## YbAuCd intermetallic (space group Pnma), 197Au Mössbauer spectrum
r²SCAN results
quadrupole splitting (Au): 2.33 mm/s
field gradient Vzz (Au): 19.6 ×10²¹ V/m²
field gradient's asymmetry (Au): 0.88

## BaIrAs2 (space group Cmcm), 193Ir Mössbauer spectrum
r²SCAN results
quadrupole splitting (Ir): 1.07 mm/s
field gradient Vzz (Ir): 6.63 ×10²¹ V/m²
field gradient's asymmetry (Ir): 0.54

## Zr₃Au₂Ga₄ intermetallic (space group C2/m), 197Au Mössbauer spectrum
r²SCAN results
quadrupole splitting (Au): 1.44 mm/s
field gradient Vzz (Au): 13.6 ×10²¹ V/m²
field gradient's asymmetry (Au): 0.04

## SrLa2Au2 (space group P4/mbm), 197Au Mössbauer spectrum
r²SCAN results
quadrupole splitting (Au): 1.59 mm/s
field gradient Vzz (Au): 14.8 ×10²¹ V/m²
field gradient's asymmetry (Au): 0.30

## La₄AuGeN (space group Cmcm), 197Au Mössbauer spectrum
r²SCAN results
quadrupole splitting (Au): 6.19 mm/s
field gradient Vzz (Au): 58.4 ×10²¹ V/m²
field gradient's asymmetry (Au): 0.04

## Ni₆IrPd intermetallic (space group P4/mmm), 193Ir Mössbauer spectrum
r²SCAN results
quadrupole splitting (Ir): -0.25 mm/s
field gradient Vzz (Ir): -1.62 ×10²¹ V/m²
field gradient's asymmetry (Ir): 0.00

## Zr₃Ti₂Au₃ intermetallic (space group P6₃/mcm), 197Au Mössbauer spectrum
r²SCAN results
quadrupole splitting (Au): 2.29 mm/s
field gradient Vzz (Au): 20.7 ×10²¹ V/m²
field gradient's asymmetry (Au): 0.51

## Ir₃Se₈ (iridium selenide) (space group R-3), 193Ir Mössbauer spectrum
r²SCAN results
quadrupole splitting (Ir): 1.64 mm/s
field gradient Vzz (Ir): 9.58 ×10²¹ V/m²
field gradient's asymmetry (Ir): 0.83

## Mg₄PtAu intermetallic (space group P4/mmm), 197Au Mössbauer spectrum
r²SCAN results
quadrupole splitting (Au): -0.31 mm/s
field gradient Vzz (Au): -2.90 ×10²¹ V/m²
field gradient's asymmetry (Au): 0.00

## Ca₂AgAuP₂ (calcium silver gold phosphide) (space group P-6m2), 197Au Mössbauer spectrum
r²SCAN results
quadrupole splitting (Au): 5.30 mm/s
field gradient Vzz (Au): 50.0 ×10²¹ V/m²
field gradient's asymmetry (Au): 0.00

## Li₅Au₂Tl intermetallic (space group I4/mmm), 197Au Mössbauer spectrum
r²SCAN results
quadrupole splitting (Au): 0.77 mm/s
field gradient Vzz (Au): 7.26 ×10²¹ V/m²
field gradient's asymmetry (Au): 0.00